First-principles data

HSE06 gives a (101) thin film of TiBi₂ (≈9-Å-thick layer) a density of states within about 0.2 eV of the Fermi energy of 0.504 states/eV per atom.